{"formula": "orthorhombic Nb4Ti", "sg": "Fmmm", "xc": "DFT-LDA", "volume [Å³/atom]": 16.8}
{"formula": "rhombohedral In5NP2As2", "sg": "R3m", "xc": "GFN1-xTB (tight binding)", "volume [Å³/atom]": 24.9}
{"formula": "orthorhombic ordered ZnS0.4Se0.6", "sg": "Imm2", "xc": "r2SCAN meta-GGA", "volume [Å³/atom]": 21.4}
{"formula": "tetragonal InAgAuCu", "sg": "P42/mmc", "xc": "GGA-PBEsol", "compression modulus [GPa]": 125}
{"formula": "TiCu2Ga", "sg": "Fm-3m", "xc": "PBEsol+DMFT", "maximum dynamically screened moment of a d shell in the paramagnetic state [μB]": 0.151, "maximum instantaneous local moment of a d shell [μB]": 1.658, "ratio of the quasiparticle effective mass to the band mass": 1.161}
{"formula": "MoPt3", "sg": "P4/mmm", "xc": "PET-MAD-S 1.6 (machine-learned potential)", "volume [Å³/atom]": 15.3}
{"formula": "rhombohedral Sb6WO12", "sg": "R-3", "xc": "r2SCAN+D3(BJ)", "volume [Å³/atom]": 15.9}
{"formula": "orthorhombic Rb4HICl2", "sg": "Cmmm", "xc": "MACE-MPA-0 (machine-learned potential)", "compression modulus [GPa]": 15}
{"formula": "tetragonal GaNiHf", "sg": "I4mm", "xc": "r2SCAN meta-GGA", "remark": "without LO-TO splitting", "top zone-centre optical mode [1/cm]": 205}
{"formula": "trigonal ordered Cd0.5Hg0.5S", "sg": "P3m1", "case": "(4+4) SL", "xc": "r2SCAN meta-GGA", "average lattice thermal conductivity at 300 K [W/(m·K)]": 1.508, "lattice contribution to the thermal conductivity normal to the c axis at 300 K [W/(m·K)]": 1.816, "average κL at 300 K (isotopically pure) [W/(m·K)]": 1.538}
{"formula": "rhombohedral Mg5Cd2S7", "sg": "R3m", "xc": "HSE06 hybrid DFT", "theoretical lowest direct band-gap energy E_dir [eV]": 3.299}
{"formula": "IrSi2", "sg": "Pnnm", "xc": "TM", "volume [Å³/atom]": 15.2}
{"formula": "orthorhombic Hf2ScN3", "sg": "Immm", "xc": "rSCAN", "DOS within ~0.2 eV of EF [states/eV per atom]": 0.242}
{"formula": "rhombohedral CaLiCl3", "sg": "R3c", "xc": "GGA-PBEsol", "stiffness matrix element C33 [GPa]": 39.59, "stiffness matrix element C44 [GPa]": 14.60, "Voigt-Reuss-Hill Poisson ratio ν_VRH": 0.298, "speed of sound (longitudinal, polycrystalline) [km s⁻¹]": 4.486, "shear sound speed (polycrystalline) [km s⁻¹]": 2.406, "Debye temperature derived from elastic moduli [K]": 282.9}
{"formula": "PbZn4SSe4", "sg": "R3m", "xc": "GGA-PBEsol", "formation energy from the elements [eV atom⁻¹]": -0.58}
{"formula": "tetragonal PbCa3S4", "sg": "P4/mmm", "case": "under 2 GPa pressure", "xc": "r2SCAN meta-GGA", "ε(0)": 19.3}